{"compound": "SiFI2* ⟶ SiI2* + F* on the Si-terminated ZrSi2(021) surface (c < a < b)", "method": "rev-vdW-DF2", "length of the breaking F-Si bond in the transition state [Å]": 2.16, "magnitude of the TS imaginary frequency with the slab atoms held fixed [1/cm]": 78, "q_Bader(ads) at the TS [e]": -0.86, "zero-point energy contribution to the forward activation barrier [eV]": -0.04}